Computed values

* a-Si$_{4}$O$_{5}$N$_{2}$, reaction Si-N + HBr → Si-Br + H-N of one molecule with one Si-N bond, one typical 1.73 Å Si–N bond, bonded neighbours: 2 O and 2 N for the target Si, 3 Si for the outgoing N, whose back-bonds lie at 107° and 129° to the bond: transition-state theory on r²SCAN+rVV10 (remark: not checked against measurements; a learned potential made the glass; may be several orders of magnitude too high; the highest of 2 saddles; the attacked bond doesn't fully break; no tunnelling or back reaction) common logarithm of the rate constant in s⁻¹ at T = 25 °C, given a molecule neighboring the bond -21.5, reaction rate per bond at 25 °C in equilibrium with a gas reservoir at 1 bar (log10 of the value in s⁻¹) -22.2
* hydrogenated amorphous SiC with 42 atomic percent hydrogen (simulated as Si$_{40}$C$_{44}$H$_{60}$), reaction Si-Si + H2S → Si-SH + H-Si of one molecule with one Si-Si bond, one typical scissile bond of 2.39 Å, first coordination shell of the attacked Si: 1 H, 2 C, 1 Si, of the leaving Si: 2 C, 2 Si at 95°, 115° and 130° from the bond: transition-state theory on r²SCAN+rVV10 (remark: not checked against measurements; the glass is a bond-switching model; other bonds change too; may be several orders of magnitude too high; no tunnelling or back reaction) common logarithm of the rate constant in s⁻¹ at T = 25 °C, given a molecule neighboring the bond -29.7, reaction rate per bond at 25 °C in equilibrium with a gas reservoir at 1 bar (log10 of the value in s⁻¹) -45.0
* inward hopping of B at the Cu (110) facet, boron coverage 1.8 nm⁻², from the most favorable site on the surface to the most favorable one at most 2.15 Å beneath it: RPBE + harmonic transition-state theory on rescaled rev-vdW-DF2 geometries and vibrations (remark: not checked against measurements; the saddle leads to a state with a displaced host atom) log10 of the rate coefficient in 1/s at 200 °C 10.5, log10 of the rate coefficient in 1/s at 300 °C 10.9, log10 of the rate coefficient in 1/s at 400 °C 11.2
* inward migration of nitrogen at the Co/Si-terminated (100) surface of CoSi, N overlayer of areal density 5.1 nm⁻² (4 atoms per cell), most weakly held atom penetrating from its optimal site on the surface to its optimal site no more than 2.15 Å beneath it, remainder left adsorbed: r²SCAN+rVV10 + harmonic transition-state theory on rescaled rev-vdW-DF2 geometries and vibrations (remark: not checked against measurements; the slab may have a lower magnetic state; metastable, as a structure with two adatoms bonded lies lower; the saddle leads to a state with a displaced host atom) log10 of the rate coefficient in 1/s at 200 °C 3.6, log10 of the rate coefficient in 1/s at 300 °C 5.3, log10 of the rate coefficient in 1/s at 400 °C 6.5
* inward transport of H at the Si-terminated hexagonal MoSi$_{2}$(10$\bar{1}$1) surface, 9.8 H atoms per nm² adsorbed (7 per cell), weakest-bound atom only, from the most stable surface site to the most stable site no deeper than 2.15 Å, remaining H left on the surface, over-the-barrier only: RPBE + harmonic transition-state theory on rescaled rev-vdW-DF2 geometries and vibrations (remark: not checked against measurements) log10 of the rate coefficient in 1/s at 200 °C -1.0, log10 of the rate coefficient in 1/s at 300 °C 1.5, log10 of the rate coefficient in 1/s at 400 °C 3.2
* inward diffusion of fluorine at the Si-terminated (021) surface of C49 TiSi$_{2}$, axes a < c < b, 1.2 F atoms/nm², from its most stable site up to 2.37 Å deep to that 2.37 to 4.73 Å deep: BEEF-vdW + harmonic transition-state theory on rescaled rev-vdW-DF2 geometries and vibrations (remark: not checked against measurements; the real surface would probably be partly covered by its own adatoms; a host atom moved far off its site; metastable, as a structure with a displaced host atom lies lower; a lower route may have been missed) log10 of the rate coefficient in 1/s at 200 °C 1.0, log10 of the rate coefficient in 1/s at 300 °C 3.0, log10 of the rate coefficient in 1/s at 400 °C 4.4
* out-diffusion of hydrogen at the (111) face of palladium, the weakest-bound atom of a 15.1 H atoms/nm² adlayer (9 per cell), others kept on the surface, from its most stable site 2.15–4.3 Å deep to its most stable site within 2.15 Å below the surface, tunnelling neglected: rev-vdW-DF2 + harmonic transition-state theory (remark: not checked against measurements) log10 of the rate coefficient in 1/s at 200 °C 9.3, log10 of the rate coefficient in 1/s at 300 °C 9.8, log10 of the rate coefficient in 1/s at 400 °C 10.1
* inward diffusion of N at the Al-terminated Al3Ti(110) surface, the most weakly bound atom of an adsorbed layer of 5.7 N atoms/nm² (4 per cell), with the others left on the surface, from its most stable site up to 2.15 Å deep to that 2.15 to 5 Å deep: r²SCAN+rVV10 + harmonic transition-state theory on rescaled rev-vdW-DF2 geometries and vibrations (remark: not checked against measurements; a lower route may have been missed) log10 of the rate coefficient in 1/s at 200 °C -0.3, log10 of the rate coefficient in 1/s at 300 °C 2.0, log10 of the rate coefficient in 1/s at 400 °C 3.7
* out-diffusion of hydrogen at the (10$\bar{1}$1) face of ruthenium, 1.5 at./nm² of H, subsurface-to-surface migration between the most stable sites, starting depth up to 2.15 Å, not corrected for tunneling: rev-vdW-DF2 + harmonic transition-state theory (remark: this method missed its lab check) log10 of the rate coefficient in 1/s at 200 °C 7.2, log10 of the rate coefficient in 1/s at 300 °C 8.3, log10 of the rate coefficient in 1/s at 400 °C 9.0
* inward migration of nitrogen at the Si/Ti-terminated (210) surface of TiSi, axes b < c < a, the most weakly bound atom of an adsorbed layer of 5.1 N atoms/nm² (5 per cell), with the others left on the surface, from its most stable site up to 2.15 Å deep to that 2.15 to 4.3 Å deep: rev-vdW-DF2 + harmonic transition-state theory (remark: not checked against measurements) log10 of the rate coefficient in 1/s at 200 °C -5.9, log10 of the rate coefficient in 1/s at 300 °C -2.6, log10 of the rate coefficient in 1/s at 400 °C -0.3
* out-diffusion of hydrogen at the (100) face of rhodium, the weakest-bound atom of a 10.4 H atoms/nm² adlayer (6 per cell), others kept on the surface, from its most stable site 2.15–4.3 Å deep to its most stable site within 2.15 Å below the surface, tunnelling neglected: RPBE + harmonic transition-state theory on rescaled rev-vdW-DF2 geometries and vibrations (remark: not checked against measurements; the saddle leads to a state with another adatom moved) log10 of the rate coefficient in 1/s at 200 °C 7.5, log10 of the rate coefficient in 1/s at 300 °C 8.4, log10 of the rate coefficient in 1/s at 400 °C 9.0
* inward diffusion of C at the Sc-terminated ScSi(010) surface, axes c < a < b, 1.7 C atoms/nm², from its most stable site on the surface to that up to 2.15 Å deep: rev-vdW-DF2 + harmonic transition-state theory (remark: not checked against measurements; run without spin, though it may be magnetic) log10 of the rate coefficient in 1/s at 200 °C 5.1, log10 of the rate coefficient in 1/s at 300 °C 6.4, log10 of the rate coefficient in 1/s at 400 °C 7.4
* amorphous GeS2, reaction Ge-S + HCl → Ge-Cl + H-S of one molecule with one Ge-S bond, at one 2.27 Å bond picked as typical, with the attacked Ge bonded to 4 S, and the leaving S to 2 Ge at an angle of 82° to the bond: transition-state theory on r²SCAN+rVV10 (remark: not checked against measurements; a learned potential made the glass; may be several orders of magnitude too high; a higher saddle may lie on the way; no tunnelling or back reaction) common logarithm of the rate constant in s⁻¹ at T = 25 °C, given a molecule neighboring the bond -8.4, reaction rate per bond at 25 °C in equilibrium with a gas reservoir at 1 bar (log10 of the value in s⁻¹) -9.8
* a-Nb$_{2}$O$_{5}$, reaction Nb-O + NH3 → Nb-NH2 + H-O of one molecule with one Nb-O bond, one site chosen for a low-lying TS, d(Nb–O) = 1.84 Å, ∠Nb–O–Nb = 132°, 5 O on the attacked Nb, 2 Nb on the leaving O: transition-state theory on r²SCAN+rVV10 (remark: not checked against measurements; a learned potential made the glass; other bonds change too; the search is unsure in glasses with a metal; no tunnelling or back reaction) common logarithm of the rate constant in s⁻¹ at T = 400 °C, given a molecule neighboring the bond 4.7, reaction rate per bond at 400 °C in equilibrium with a gas reservoir at 1 bar (log10 of the value in s⁻¹) 4.7, common logarithm of the rate constant in s⁻¹ at T = 900 °C, given a molecule neighboring the bond 8.1, reaction rate per bond at 900 °C in equilibrium with a gas reservoir at 1 bar (log10 of the value in s⁻¹) 6.0
* hydrogenated amorphous silicon carbonitride (SiCN:H) with 21% H (modelled as Si46N32C26H28), reaction Si-H + HBr → Si-Br + H2 of one molecule with one Si-H bond, at one 1.49 Å bond picked for a low transition state, with the attacked Si bonded to H at 1.49, N at 1.81, C at 1.94 and C at 2.13 Å, and the leaving H to 1 Si: transition-state theory on r²SCAN+rVV10 (remark: not checked against measurements; the glass is a bond-switching model; this glass's gap and easiest reactions may be those of defects; the highest of 2 saddles; no tunnelling or back reaction) common logarithm of the rate constant in s⁻¹ at T = 400 °C, given a molecule neighboring the bond 8.9, reaction rate per bond at 400 °C in equilibrium with a gas reservoir at 1 bar (log10 of the value in s⁻¹) 5.3, common logarithm of the rate constant in s⁻¹ at T = 900 °C, given a molecule neighboring the bond 10.8, reaction rate per bond at 900 °C in equilibrium with a gas reservoir at 1 bar (log10 of the value in s⁻¹) 5.8
* C in-diffusion at the Al-terminated (110) surface of γ-TiAl, indices of the four-atom cell, 1.5 C atoms/nm², from its most stable site up to 2.15 Å deep to that 2.15 to 5 Å deep: RPBE + harmonic transition-state theory on rescaled rev-vdW-DF2 geometries and vibrations (remark: not checked against measurements; a whole plane shifted sideways, so it may depend on the slab's size) log10 of the rate coefficient in 1/s at 200 °C -13.0, log10 of the rate coefficient in 1/s at 300 °C -8.4, log10 of the rate coefficient in 1/s at 400 °C -5.2